Calculated properties

When the reaction Ta(CH3)* → Ta* + CH3* on N-terminated ε-TaN(10-11) is calculated with harmonic transition-state theory on rev-vdW-DF2 (remark: this method missed its lab check on barriers), the log10 of the forward rate constant in s⁻¹ (200 °C) is 1.2, the log10 of the forward rate constant in s⁻¹ (300 °C) is 3.0, the log10 of the forward rate constant in s⁻¹ (400 °C) is 4.3 and the log10 of the backward rate constant in s⁻¹ (300 °C, per site at unit coverages) is 7.8.